the reaction MoOCl4(g) + 3 SiH3N(CH3)2(g) → MoSi2(s) + SiCl4(g) + 3 CH3NCH2(g) + 5 H2(g) + H2O(g) was studied in ωB97M(2) with measured sublimation enthalpies and rev-vdW-DF2's formation energy of the solid (remark: the same calculation in ωB97M-V missed its lab check), where its reaction enthalpy at 298 K equals -1.09 eV.
Within CCSD(T) with measured sublimation enthalpies, Pt(PF3)4(g) + 4 O3(g) → Pt(s) + 4 POF3(g) + 4 O2(g) is found to have a reaction enthalpy at 298 K of -16.98 eV.
Within ωB97M-V with measured sublimation enthalpies, the reaction WH2Cp2(g) + 10 O2(g) → W(s) + 10 CO2(g) + 6 H2(g) (remark: this method missed its lab check) is found to have a reaction enthalpy at 298 K of -42.71 eV.
Within ωB97M(2) with measured sublimation enthalpies, Co(CH2CHCH2)(CO)3(g) + 9/2 O2(g) -> Co(s) + 6 CO2(g) + 5/2 H2(g) (remark: the same calculation in ωB97M-V missed its lab check) is found to have a reaction enthalpy at 298 K of -17.59 eV.
the reaction Rh(acac)(cod)(g) + 67/4 O2(g) → Rh(s) + 13 CO2(g) + 19/2 H2O(g) (acac: acetylacetonate, cod: 1,5-cyclooctadiene) was studied in ωB97M(2) with measured sublimation enthalpies (remark: the same calculation in ωB97M-V missed its lab check), where its reaction enthalpy at 298 K equals -72.42 eV.
TiF4(g) + (16/3) SiH4(g) ⟶ TiSi2(s) + (1/3) SiHF3(g) + 3 SiH3F(g) + 6 H2(g) was studied in CCSD(T) with measured sublimation enthalpies and rev-vdW-DF2's formation energy of the solid, where its reaction enthalpy at 298 K equals -2.03 eV.
Within ωB97M(2) with measured sublimation enthalpies and rev-vdW-DF2's formation energy of the solid, the reaction Co(acac)2(g) + 2 SiH3N(CH3)2(g) → CoSi2(s) + 2 HN(CH3)2(g) + 2 CH3CCH(g) + 2 HCHO(g) + 2 CO(g) + 3 H2(g) (acac: acetylacetonate) (remark: the same calculation in ωB97M-V missed its lab check) is found to have a reaction enthalpy at 298 K of 6.25 eV.
Within ωB97M(2) with measured sublimation enthalpies, the reaction NiCp2(g) + 25 O3(g) → Ni(s) + 10 CO2(g) + 25 O2(g) + 5 H2O(g) (remark: the same calculation in ωB97M-V missed its lab check) is found to have a reaction enthalpy at 298 K of -101.34 eV.
Within ωB97M-V with measured sublimation enthalpies, the reaction Ru(cymene)(chd)(g) + 5/2 (CH3)3CNH2(g) → Ru(s) + 47/4 C2H4(g) + 5/2 HCN(g) (chd: 1,3-cyclohexadiene, cymene: p-cymene) (remark: this method missed its lab check) is found to have a reaction enthalpy at 298 K of 11.63 eV.
the reaction 5 MoF5(g) + 34/3 SiH3CH3(g) → Mo5Si3(s) + 25/3 SiF3CH3(g) + 31/2 H2(g) + 3 CH4(g) was studied in ωB97M-V with measured sublimation enthalpies and rev-vdW-DF2's formation energy of the solid (remark: this method missed its lab check), where its reaction enthalpy at 298 K equals -42.92 eV.
Within CCSD(T) with measured sublimation enthalpies and rev-vdW-DF2's formation energy of the solid, the conversion of 5 Ti(CH3)Cl3 and 18 SiH4 gas molecules into one formula unit of solid Ti5Si3 plus 15 SiH3Cl, 11 H2 and 5 CH4 in the gas phase is found to have a reaction enthalpy at 298 K of -5.40 eV.
the reaction NiCp2(g) + SiH2I2(g) → NiSi(s) + 2 CpH(g) + I2(g) was studied in ωB97M-V with measured sublimation enthalpies and rev-vdW-DF2's formation energy of the solid (remark: this method missed its lab check), where its reaction enthalpy at 298 K equals -0.48 eV.
the reaction Cu(hfac)2(g) + 4 H2O(g) → Cu(s) + Hhfac(g) + 3 CO2(g) + C2H2(g) + 6 HF(g) (Hhfac: hexafluoroacetylacetone (enol), hfac: hexafluoroacetylacetonate) was studied in ωB97M-V with measured sublimation enthalpies (remark: this method missed its lab check), where its reaction enthalpy at 298 K equals -0.31 eV.